Within RPA, on RPBE's structures, the (11-1) facet of Ca2Pt2Sb in C2/c is found to have a RPA adsorption energy of H of -0.32 eV, a CO adsorption energy (RPA) of -1.26 eV and a RPA relative adsorption energy E_ad(H) − E_ad(CO) of 0.94 eV.
Within PBE0, K8Li8Pb7RhF48 in C2 (remark: the magnetic order is undecided) is found to have a net spin moment of 0.01 Bohr magnetons per atom.
Within r2SCAN, Mo5Ge3C in P63/mcm is found to have a surface energy γ of the lowest-energy face in its most stable termination at the carbon-rich limit of 1.24 J m-2 and a work function of the most stable termination of the lowest-energy surface in the C-rich limit of 4.54 eV.
Hf3GeO8 in I-42m was studied in DD-r2SCANH with spin-orbit coupling, where its E_g^dir − E_g (DD-r2SCANH) equals 0.15 eV.
Within r2SCAN, the (131) facet of La6P5 in C2/m (remark: on (131), N next to La, H to La and P) is found to have a r2SCAN E_act for NH3_ads dissociation of 0.85 eV, a ΔE‡_diss from NH3(g) (r²SCAN) of 0.08 eV and a transition-state (TS) energy for NH3 splitting at the r2SCAN level of 0.081 eV.
Within r2SCAN, AgZn2InPo4 in I-42m is found to have a mass density of 7.16 g cm⁻³, an E_hull (compound itself excluded from the hull) of 18 meV atom⁻¹ and a crystal binding energy relative to isolated atoms of 2.36 eV atom⁻¹.
Within r2SCAN+U, Ca8La8Mn7Fe8VO48 in P1 is found to have a shear modulus μ of 94 GPa and a Young's modulus E of 242 GPa.
Within r2SCAN+U, AgFe2Mo3O12 in P-1 is found to have a mass density of 4.52 g cm⁻³ and an E_hull (compound itself excluded from the hull) of 19 meV atom⁻¹.
Within r2SCAN, AgIn in Pnma is found to have a computed E_gap of 0.00 eV.
Within r2SCAN+U+rVV10, layered perovskite rubidium tetrafluoromanganate(II) is found to have a shear modulus μ of 20 GPa and a Young's modulus E of 52 GPa.
Within HSE06, CdAl4Sb4S in I-4 is found to have a formation energy from the elements of -0.33 eV atom⁻¹.
Within r2SCAN+D4, PrTeSe2 in Cmcm is found to have a bulk elastic modulus of 46 GPa.
Within r2SCAN, TiV2Se4 in C2/m is found to have a largest atomic magnetic moment of 2.10 μB, a magnetization of 0.00 T and an energy gain of the FM state over the most stable alternative spin configuration of -87 meV per magnetic atom.
Within r2SCAN+rVV10, the (001) facet of Pb4(CO3)Br6·H2O in P21/m is found to have a CBM depth below vacuum (semi-local functional) of 3.58 eV and a semilocal ionisation potential IP = E_vac − E_V of 6.95 eV.
Bi13O20 in I23 was studied in r2SCAN, where its computed E_g^dir equals 1.42 eV.
Within r2SCAN, the (10-11) surface of RbBS2 in R-3c is found to have a surface energy σ of 0.18 J m-2.
Within r2SCAN, the (100) surface of Ta3Nb2Ru in Imma is found to have a surface energy σ of 2.62 J m-2.
Within r2SCAN, La16OsO16Se3S8 in Cm is found to have a formation energy from the elements of -3.04 eV atom⁻¹.
K2HfSe3 in C2/m was studied in r2SCAN+rVV10, where its mean atomic volume equals 27.8 Å³/atom.
Bi2MgTiO6 in R3 was studied in HSE06, where its computed E_g^dir equals 4.07 eV and its computed band gap with SOC equals 3.66 eV.
Within r2SCAN, MoPt2-type WPt2 is found to have a mean E_vac for a set of vacancies of 1.89 eV.
scandium disilicate (Sc2Si2O7) in P21/c was studied in a search for hops corrected in HSE06 (with a learned potential, which alone relaxed some or all structures) (remark: here with no correction for the supercell's size), where its copper interstitial migration energy along the most favorable pathway (HSE06) equals 1.27 eV.
The (101) facet of ErCoSi in Pnma was studied in r2SCAN (remark: on (101), N next to Er, H to Co), where its E_FS(NH3 dissociation, adjacent fragments, r²SCAN) equals -1.88 eV.
Within r2SCAN, against HSE06's band edges, Li at the Zn position (LiZn) in zinc silicate-I is found to have a deepest defect level measured from the nearest band edge of 1.54 eV, a defect acceptor level above the valence band edge of 1.54 eV, a classical capture barrier of 0.94 eV and an acceptor PL peak energy of 2.11 eV.
Within r2SCAN+rVV10, NbGeSb in P4/nmm is found to have an equilibrium crystal shape (ECS) elongation of 1, a flatness of the equilibrium crystal shape of 1.301, an area fraction of the dominant facet family in the Wulff shape of 24 %, a surface energy weighted by Wulff facet area fractions of 1.54 J m-2, a formation energy of a 5-nanometer particle of -0.175 eV atom⁻¹ and a sphericity of the Wulff shape of 0.94.
Within r2SCAN, interstitial He in Ta2S in Pbcm is found to have a binding energy E_b of one inserted He atom of -1.52 eV, a relaxation volume of one He interstitial of 6.7 Å³ and a ΔM_tot of the cell on adding one He atom of 0.00 μB.
Within r2SCAN+rVV10, Sc2Al3 in Fdd2 is found to have a bulk elastic modulus of 84 GPa.
Within HSE06, Sr3Ta6Si4O26 in P-62m is found to have a computed E_gap of 4.75 eV.
Sr3Fe3SbSi2O14 in P321 was studied in HSE06 (on a learned potential's structures, which DFT didn't relax again where its forces were small, with any size correction from that potential's own relaxations, and in HSE06's lattice), where its copper interstitial migration energy along the most favorable pathway (HSE06) equals 0.508 eV.
CoNi7 in Fm-3m was studied in r2SCAN, where its mean atomic volume equals 10.6 Å³/atom.
Cd2InBi5 in C2/m was studied in r2SCAN+rVV10, where its formation energy from the elements equals 0.10 eV atom⁻¹.
Within r2SCAN, fcc titanium (no spin) is found to have a formation energy from the elements of 0.09 eV atom⁻¹.